First-principles data

1T-HfS2, Hf self-interstitial (Hf(i)) by HSE06 (remark: further charges may be stable) → transition level above valence band (+1/0) 1.83 eV, transition level below conduction band (+1/0) 0.02 eV
Pd3CuAl4 in R3, (11-20) surface, ending in Al over Al and PdAl and, on the other side, ending in CuAl over Pd by r2SCAN → mean surface energy 1.76 J/m², mean tensile surface stress averaged over directions 1.4 N/m
hexagonal La3CuSiS7 in P63, P atom occupying a Si lattice site (P(Si)) by HSE06 → transition level above valence band (+1/-1) 2.14 eV, transition level below conduction band (+1/-1) 0.54 eV
cubic GaP, Zn-Zn pair (Zn(Ga)–Zn(Ga)) by r2SCAN → lowest energy found relative to the nearest pair (charge -2, 5.45 Å apart) -0.12 eV
(001)-oriented D022 HfGa3 surface in I4/mmm, HfGa termination above 2 Ga and, on the other side, 2 Ga termination above HfGa by r2SCAN → mean surface energy 1.60 J/m², mean tensile surface stress averaged over directions 1.5 N/m
(010)-oriented orthorhombic YB3O6 surface in Ibam, B termination above O by r2SCAN → outer atoms move out from slab middle (B) -0.41 Å
cubic Mg3P2, interstitial H (H(i)) by r²SCAN with HSE06 band edges → transition level above valence band (+1/-1) 1.44 eV, transition level below conduction band (+1/-1) 0.80 eV
β-Si3N4 in P63/m, B-B pair (B(Si)–B(Si)) by HSE06 (remark: the host may rearrange around B_Si–B_Si(+1)) → net spin moment (charge +1) 1 μB
(10-11)-oriented hexagonal Ni surface in P63/mmc, Ni termination above Ni and Ni by r2SCAN → mean surface energy 2.31 J/m², mean tensile surface stress averaged over directions 1.9 N/m [experiment: Ni (Fm-3m): mean surface energy = 1.82 J/m²]
monoclinic InGaZnO4 in P2/m, Al-F pair (Al(Zn)–F(O)), chemically ordered alloy by PBE0 → binding energy (positive if they attract) (Al_Zn(+1) + F_O(+1) → Al_Zn–F_O(+2)) -0.42 eV
orthorhombic Ca2BiO2(AsO4) in Cmc21, Bi–Ca exchange defect, charge: 0 by r2SCAN → energy to exchange two nearby atoms 0.85 eV
HgxGe1−xTe (x = 0.933) in F-43m, random mixed crystal by r²SCAN+rVV10 → mean nearest neighbour distances (Hg–Te) 2.83 Å, mean nearest neighbour distances (Ge–Te) 2.85 Å
(201)-oriented tetragonal W2Ga5 surface in P4/mbm, Ga termination above WGa by r2SCAN → work function 4.41 eV
monoclinic La2MgPtO6 in P21/c, N atom occupying an O lattice site (N(O)), 4e site, x = 0.26, y = 0.71, z = 0.04, in the growth limit that most favours the defect by r²SCAN with HSE06 band edges → formation energy with Fermi level in mid gap 3.62 eV
SrBi2O6 in P-31m, O vacancy by r²SCAN with HSE06 band edges → emission width at 300 K (hole capture at charge +1) 0.54 eV
(111)-oriented cubic TaV4W surface in F-43m, 3 V termination above W by r2SCAN → work function 4.74 eV
orthorhombic Al5P3Se3 in Pmm2, neutral Se vacancy (V(Se)), Se-rich growth, Wyckoff site 1b at x = 0, y = 0.5, z = 0.25 by r2SCAN → formation energy 2.80 eV
monoclinic GaVO4 in C2/m, Ga self-interstitial (Ga(i)) by r²SCAN with HSE06 band edges → emission width at 300 K (hole capture at charge +2) 0.61 eV
Ba2GeP2 in P21/c, (001) surface, ending in Ge over Ba, from the bulk band edges by r²SCAN+rVV10 → electron affinity 2.49 eV
zircon-type ErPO4, Mg atom occupying an Er lattice site (Mg(Er)) by r²SCAN with HSE06 band edges (remark: further charges may be stable; 4f levels left out) → transition level above valence band (0/-1) 1.32 eV, transition level below conduction band (0/-1) 6.77 eV
scheelite-type CaMoO4, C atom occupying an O lattice site (C(O)) by r²SCAN with HSE06 band edges (remark: further charges may be stable) → emission width at 300 K (electron capture at charge +4) 0.62 eV
monoclinic Ca2V2O7 in C2/m, vanadium on the Ca site by r²SCAN with HSE06 band edges → transition level above valence band (+2/+1) 2.31 eV, transition level below conduction band (+2/+1) 2.47 eV, transition level above valence band (+1/0) 3.41 eV, transition level below conduction band (+1/0) 1.36 eV
monoclinic MoO(PO4) in Cc by r²SCAN+U → net magnetic moment 0.00 μB per atom
(10-11)-oriented rhombohedral Sr3RuO6 surface in R-3, SrO termination above O and, on the other side, O termination above Sr by r2SCAN → mean surface energy 0.80 J/m², mean tensile surface stress averaged over directions -0.3 N/m
(10-10)-oriented hexagonal LiMg(NH3)2(BH4)3 surface in P63/m, 2 H termination above H, from the bulk band edges by HSE06 → electron affinity -0.92 eV
hexagonal ScMn6Sn6 in P6/mmm, isolated Cr solute atom by r2SCAN (remark: it replaces Mn; with a chemical potential of -0.1 eV for the replaced atom) → heat of solution from its element 0.26 eV
(001)-oriented orthorhombic BaGa2Se4 surface in Cccm, a half layer of Ba termination above Se, from the bulk band edges by HSE06 → electron affinity 1.77 eV
(0001)-oriented hexagonal LiMg2RuH7 surface in P63/mmc, LiH termination above 3 H and, on the other side, 3 H termination above Mg by r2SCAN → mean surface energy 0.56 J/m², mean tensile surface stress averaged over directions 0.3 N/m
cubic YSc3O6 in Ia-3, Mn atom occupying a Sc lattice site (Mn(Sc)) by r²SCAN with HSE06 band edges (remark: further charges may be stable) → unpaired electrons (charge +2) 2, unpaired electrons (charge +1) 3, unpaired electrons (charge 0) 4, unpaired electrons (charge -1) 5
orthorhombic Cu2MgSiS4 in Pmn21, S vacancy (V(S)), 2a site (0, 0.36, 0.89), most favorable growth conditions for the defect by r²SCAN with HSE06 band edges (remark: further charges may be stable) → formation energy with Fermi level in mid gap 2.41 eV
(10-10)-oriented hexagonal Co6Si2B surface in P-62m, Co termination above Si by r2SCAN → moment within spheres of topmost atoms (Co) 1.69 μB
Ir3Si5 in P21/c, neutral Ir vacancy, site 4e at 0.05 0.25 0.26, Ir-rich by r2SCAN → formation energy 4.16 eV